DFT results

Task: estimate the PET-MAD (a learned potential) result for the S-doped Cu Σ7(123) grain boundary (large-volume substitutional site).
Answer: energy of segregation per defect -0.349 eV and excess volume ΔV/A 0.914 Å